* RhNiCu2 (Pmm2): DFT-LDA net moment 0.0 μB/atom